DFT results

## amorphous In-Ga-Zn-O (In:Ga:Zn = 1:2:1), Ga atom (bonded to 4 O; 3.99 Å from the defect) at an O vacancy holding one H (charge +1; as H on metal; the missing O was bonded to 1 In, 1 Ga and 1 Zn; nearest metals Zn at 2.0 Å, Ga at 2.0 Å, In at 2.9 Å, Ga at 3.1 Å and Ga at 3.2 Å)
HSE06 on r²SCAN geometries results
remark: such values missed their lab check; a learned potential made the glass
quadrupole coupling C_Q of ⁷¹Ga: -11.4 MHz

## amorphous In-Ga-Zn-O (In:Ga:Zn = 1:1:2), Ga atom (neighbours O at 1.90, 2.00, 2.03, 2.09 and 2.17 Å; H at 1.72 Å; nearest metal In at 2.93 Å; 1.72 Å from the defect) at interstitial H (charge -1; as H on metal; nearest metals Ga at 1.7 Å, Zn at 2.2 Å, In at 2.2 Å, Zn at 2.8 Å and In at 3.1 Å)
DFT (r2SCAN) results
remark: such values missed their lab check; a learned potential made the glass; usually not the lowest form at this charge; the sign means little, as η is near 1
quadrupole coupling C_Q of ⁷¹Ga: 22.0 MHz
field-gradient asymmetry η: 0.95